Computed values

Ta2FeB2 in #127 / DFT (r2SCAN) / max. atomic moment: 2.19 μ_B / spontaneous magnetization: 0.00 T / unsigned degree of spin polarisation at EF: 0.0 % / energy of the lowest non-ferromagnetic order relative to the ferromagnetic state: -52 meV per magnetic atom
MnAlC2 in #194 / DFT (r2SCAN) / net magnetic moment μ: 0.00 μ_B/atom
CsAlF4 in #125 / DFT (PBE) / ΔEf: -3.32 eV atom⁻¹
Li4Sn in #166 / DFT (r2SCAN) / bulk modulus B0: 26 GPa
LiTcO4 in #15 / DFT (r2SCAN) / atomic volume: 14.8 Å³/atom
ThCo2Sn2 in P4/nmm / DFT (r2SCAN) / atomic volume: 19.9 Å³/atom
Mn5As2Se2 in #49 / DFT (r2SCAN) / max. atomic moment: 4.06 μ_B / spontaneous magnetization: 0.00 T / energy of the lowest non-ferromagnetic order relative to the ferromagnetic state: -440 meV per magnetic atom
TlFe4S4 in #139 / r2SCAN+rVV10 / atomic volume: 18.5 Å³/atom
Zn2P2S6 in #12 / r2SCANh / calculated Eg^dir: 3.60 eV / volumetric mass density: 3.08 g/cm3 / decomposition energy (negative if stable): 9 meV/atom; vs experiment: density 3.207 g/cm³ (monoclinic, calculated from lattice parameters, X-ray)
Si in #10 / DFT (PBEsol) / ΔEf: 0.12 eV atom⁻¹
CoOsIr in #156 / DFT (PBEsol) / ΔEf: 0.03 eV atom⁻¹
baddeleyite-type TaON / an optimally tuned hybrid (PBE-based, with a spin-orbit correction) / calculated Eg^dir − Eg (optimally tuned hybrid): 0.21 eV
HfMo2Te2O12 in #114 / hybrid DFT (HSE06) / calculated Eg^dir: 4.21 eV / calculated band gap in the presence of spin-orbit coupling: 4.11 eV
CaFeF6 in #5 / r2SCAN+U / atomic volume: 13.8 Å³/atom
ScFe2Sn2 in #57 / DFT (PBE) / ΔEf: -0.14 eV atom⁻¹
FeB2O4 in #148 / r2SCAN+U / bulk modulus B0: 225 GPa
Rb3TiS3Br in P63 / r2SCAN+rVV10 / net magnetic moment μ: 0.00 μ_B/atom
MgAl2 in #227 / DFT (r2SCAN) / ΔEf: -0.01 eV atom⁻¹
NaI in #194 / DFT (PBE) / modulus of rigidity (G): 3 GPa / tensile modulus: 8 GPa; vs experiment: NaI (Fm-3m): shear modulus 8.4 GPa, Young's modulus 22 GPa
Cs2Li3CrTe4 in P21/m / DFT (r2SCAN) / atomic volume: 33.0 Å³/atom
ordered Mg0.75Zn0.25Pt in #123 / DFT (PBEsol) / ΔEf: -0.77 eV atom⁻¹
LiCrVF6 in #149 / PBE+U / calculated Eg^dir: 1.09 eV
YCr4P2 in #136 / DFT (r2SCAN) / net magnetic moment μ: 0.00 μ_B/atom
TaOsB in #51 / DFT (PBE) / net magnetic moment μ: 0.00 μ_B/atom